DFT results

Compound & System & Theory & Remark & Result \\
\hline
Cl-covered monoclinic HfO$_2$(-111), 9.2 Cl atoms/nm² & ligand transfer Cl* + CH3COOH → CH3COO* + HCl, which hands CH3COO to a top Hf atom (originally bonded to 4 O and 3 Cl), cell area 1.31 nm² & transition-state theory on rev-vdW-DF2//r2SCAN+rVV10 & r2SCAN+rVV10 missed its lab check on barriers; includes the strain of a crowded layer & log10 of the rate in s⁻¹ at which a free site reacts over the barrier with the gas at 1 Torr, 150 °C -6.9; log10 of the rate in s⁻¹ at which a free site reacts over the barrier with the gas at 1 Torr, 250 °C -5.6; log10 of the rate in s⁻¹ at which a free site reacts over the barrier with the gas at 1 Torr, 350 °C -4.7; log10 of the rate constant (s⁻¹) from the adsorbed state at 150 °C -0.2; log10 of the rate constant (s⁻¹) from the adsorbed state at 250 °C 2.2; log10 of the rate constant (s⁻¹) from the adsorbed state at 350 °C 3.8 \\
bare Si(001)-2×1 surface & reaction Si3H8(g) → SiH(SiH3)2* + H* (dissociative adsorption) at the two atoms of one dimer (bare Ge and bare Ge), surface supercell of 2.36 nm² & transition-state theory on RPBE//r2SCAN+rVV10 & r2SCAN+rVV10 missed its lab check on barriers & decadic logarithm of the rate per available site in 1/s, from the gas phase over the barrier, at 1 Torr and 400 °C -5.4; decadic logarithm of the rate per available site in 1/s, from the gas phase over the barrier, at 1 Torr and 600 °C -4.2; decadic logarithm of the rate per available site in 1/s, from the gas phase over the barrier, at 1 Torr and 800 °C -3.3; decadic logarithm of the rate per available site in 1/s, from the gas phase over the barrier, at 1 Torr and 1000 °C -2.7 \\
H-covered 4H-SiC(0001) surface with steps one bilayer high & reaction SiCl2(g) + H* → SiHCl2* (insertion in a surface bond) at a surface C atom at a step's edge, surface supercell of 2.62 nm² & transition-state theory on rev-vdW-DF2//r2SCAN+rVV10 & not checked against measurements & decadic logarithm of the rate per available site in 1/s, from the gas phase over the barrier, at 1 Torr and 1100 °C -4.2; decadic logarithm of the rate per available site in 1/s, from the gas phase over the barrier, at 1 Torr and 1350 °C -3.1; decadic logarithm of the rate per available site in 1/s, from the gas phase over the barrier, at 1 Torr and 1600 °C -2.3; log10 of the rate constant in s⁻¹ from the adsorbed state at 1100 °C 4.8 \\
AlN(0001) with adsorbed H & reaction CH3(g) + H* → CH4(g) (abstraction by a radical) at a surface Al atom, H on 3 of every 4 surface atoms, 1.00 nm² slab cell & transition-state theory on RPBE//r2SCAN+rVV10 & r2SCAN+rVV10 missed its lab check on barriers & decadic logarithm of the rate per available site in 1/s, from the gas phase over the barrier, at 1 Torr and 1100 °C 3.4; decadic logarithm of the rate per available site in 1/s, from the gas phase over the barrier, at 1 Torr and 1350 °C 3.4; decadic logarithm of the rate per available site in 1/s, from the gas phase over the barrier, at 1 Torr and 1600 °C 3.4; log10 of the rate constant in s⁻¹ from the adsorbed state at 1100 °C 11.3; log10 of the rate constant in s⁻¹ from the adsorbed state at 1350 °C 11.5 \\
clean Si$_{0.75}$Ge$_{0.25}$(001)-(2×1), coherently strained to the Si lattice constant (−1.0%) & reaction Si2H6(g) → Si2H5* + H* (dissociative adsorption) at the two atoms of one dimer (bare Ge and bare Ge), surface supercell of 2.36 nm² & transition-state theory on HSE06-D3(BJ)//r2SCAN+rVV10 & r2SCAN+rVV10 missed its lab check on barriers; one random arrangement of the alloy & decadic logarithm of the rate per available site in 1/s, from the gas phase over the barrier, at 1 Torr and 400 °C 2.0; decadic logarithm of the rate per available site in 1/s, from the gas phase over the barrier, at 1 Torr and 600 °C 1.9; decadic logarithm of the rate per available site in 1/s, from the gas phase over the barrier, at 1 Torr and 800 °C 1.8; decadic logarithm of the rate per available site in 1/s, from the gas phase over the barrier, at 1 Torr and 1000 °C 1.8; log10 of the rate constant in s⁻¹ from the adsorbed state at 400 °C 7.6; log10 of the rate constant in s⁻¹ from the adsorbed state at 600 °C 8.6 \\
slab of Si(111) whose top-layer atoms are each capped with one H & etch step (*Si)3Si(OH) + HF(g) → (*Si)2SiF(OH) + *SiH (HF breaking the Si-Si back bond), in-plane cell area of 1.15 nm² & transition-state theory on rev-vdW-DF2//r2SCAN+rVV10 & r2SCAN+rVV10 missed its lab check on barriers & log base 10 of the number of barrier crossings per second per open site from the gas at 25 °C and 1 Torr -18.8; log base 10 of the number of barrier crossings per second per open site from the gas at 250 °C and 1 Torr -9.6; log base 10 of the number of barrier crossings per second per open site from the gas at 600 °C and 1 Torr -4.6; log10 of the rate constant in s⁻¹ for reaction from the adsorbed state at 25 °C -16.2; log10 of the rate constant in s⁻¹ for reaction from the adsorbed state at 250 °C -4.3; log10 of the rate constant in s⁻¹ for reaction from the adsorbed state at 600 °C 2.1 \\
hydroxylated (101) surface of α-cristobalite SiO$_2$, 4.9 OH nm⁻², all single silanols & reaction O-H* + VOCl3 → O-VOCl2* + HCl (first ligand exchange), surface supercell of 1.63 nm² & transition-state theory on RPBE//r2SCAN+rVV10 & r2SCAN+rVV10 missed its lab check on barriers & decadic logarithm of the rate per available site in 1/s, from the gas phase over the barrier, at 1 Torr and 100 °C -12.2; decadic logarithm of the rate per available site in 1/s, from the gas phase over the barrier, at 1 Torr and 200 °C -9.6; decadic logarithm of the rate per available site in 1/s, from the gas phase over the barrier, at 1 Torr and 300 °C -7.9; decadic logarithm of the rate per available site in 1/s, from the gas phase over the barrier, at 1 Torr and 400 °C -6.7 \\
H-passivated Ge(110) & reaction SiH4(g) + H* → SiH3* + H2(g) (exchange with a surface group; the molecule's Si atom gives one of its own H atoms to the leaving group, and takes the surface's) at a surface Ge atom, surface supercell of 1.36 nm² & transition-state theory on ωB97M-V//r2SCAN+rVV10 with a CCSD(T) cluster correction & not checked against measurements; a lower path may exist & decadic logarithm of the rate per available site in 1/s, from the gas phase over the barrier, at 1 Torr and 300 °C -15.2; decadic logarithm of the rate per available site in 1/s, from the gas phase over the barrier, at 1 Torr and 400 °C -12.1; decadic logarithm of the rate per available site in 1/s, from the gas phase over the barrier, at 1 Torr and 500 °C -9.7 \\
NH$_2$/NH-terminated β-Si$_3$N$_4$(0001) (6.0 NH$_2$ nm⁻², 6.0 NH nm⁻²) & reaction N-SiCl3* + N2H4 → N-SiCl2(NHNH2)* + HCl (co-reactant's ligand exchange; following N-H* + SiCl4 → N-SiCl3* + HCl; the grafted Si is bonded to one NH of the surface), surface supercell of 1.50 nm² & transition-state theory on ωB97M-V//r2SCAN+rVV10 with a CCSD(T) cluster correction & r2SCAN+rVV10 missed its lab check on barriers; the products lie above the transition state & decadic logarithm of the rate per available site in 1/s, from the gas phase over the barrier, at 1 Torr and 100 °C -2.5; decadic logarithm of the rate per available site in 1/s, from the gas phase over the barrier, at 1 Torr and 200 °C -1.8; decadic logarithm of the rate per available site in 1/s, from the gas phase over the barrier, at 1 Torr and 300 °C -1.4; decadic logarithm of the rate per available site in 1/s, from the gas phase over the barrier, at 1 Torr and 400 °C -1.0; log10 of the rate constant in s⁻¹ from the adsorbed state at 100 °C 3.5; log10 of the rate constant in s⁻¹ from the adsorbed state at 200 °C 5.6 \\
clean GaN(10-10) surface & reaction N2H4(g) → NH2* + NH2* (dissociative adsorption; NH2 goes to the Ga atom and NH2 to the N atom) at two top atoms that surface each other across a trough (bare Ga and bare N), surface supercell of 1.32 nm² & transition-state theory on HSE06-D3(BJ)//r2SCAN+rVV10 & r2SCAN+rVV10 missed its lab check on barriers & decadic logarithm of the rate per available site in 1/s, from the gas phase over the barrier, at 1 Torr and 700 °C -1.4; decadic logarithm of the rate per available site in 1/s, from the gas phase over the barrier, at 1 Torr and 900 °C -0.7; decadic logarithm of the rate per available site in 1/s, from the gas phase over the barrier, at 1 Torr and 1100 °C -0.2; log10 of the rate constant in s⁻¹ from the adsorbed state at 700 °C 0.4; log10 of the rate constant in s⁻¹ from the adsorbed state at 900 °C 2.9; log10 of the rate constant in s⁻¹ from the adsorbed state at 1100 °C 4.6 \\
bare m-ZrO$_2$(-111) surface & etch step CH3F(g) → CH3 (on 1 O) + F (on 1 Zr) (CH3F breaking its C-F bond), cell area 1.33 nm² & transition-state theory on rev-vdW-DF2//r2SCAN+rVV10 & not checked against measurements & log10 of the rate in s⁻¹ at which a free site reacts over the barrier with the gas at 1 Torr, 25 °C -12.7; log10 of the rate in s⁻¹ at which a free site reacts over the barrier with the gas at 1 Torr, 250 °C -6.6; log10 of the rate in s⁻¹ at which a free site reacts over the barrier with the gas at 1 Torr, 600 °C -3.1; log10 of the rate constant (s⁻¹) from the adsorbed state at 25 °C -11.3; log10 of the rate constant (s⁻¹) from the adsorbed state at 250 °C -1.3; log10 of the rate constant (s⁻¹) from the adsorbed state at 600 °C 4.1 \\
bare amorphous InGaZnO4 & etch step *In + *OH + HF(g) → *In-F + H2O(g) (HF turning OH into H2O, with its F going to In; once the site has reacted with 1 HF), 1.16 nm² cell & transition-state theory on r2SCAN+rVV10 & not checked against measurements; one patch of a glass that a learned potential made; the products lie above the transition state & log10 of the rate in s⁻¹ at which a free site reacts over the barrier with the gas at 1 Torr, 250 °C 4.8; log10 of the rate in s⁻¹ at which a free site reacts over the barrier with the gas at 1 Torr, 600 °C 3.8; log10 of the rate constant (s⁻¹) from the adsorbed state at 25 °C 8.8; log10 of the rate constant (s⁻¹) from the adsorbed state at 250 °C 10.1; log10 of the rate constant (s⁻¹) from the adsorbed state at 600 °C 10.7 \\